formula & case & theory & remark & solute binding energy relative to a substitutional site in bulk Ir, negative if bound [eV] \\
\hline
F segregant at the N-terminated Ir(111)/TiN(111) coincidence interface & solute at the most open of the Ir sites, 1.02 nm² of interface per solute, matching 16:13 surface unit cells, rotated 13.9°, TiN at 0.8% and 0.8% strain & r²SCAN & not checked against measurements; an idealized interface, with no sites tried inside the TiN; the solute relaxes over 1 Å off that site & -2.09 \\